When the reaction GeH2(GeH3)⁺(g) → GeH(GeH3)(g) + H⁺(g) is calculated with ωB97M-V//ωB97X-D3(BJ) (remark: not checked against measurements), the fragmentation energy at 0 K is 8.52 eV.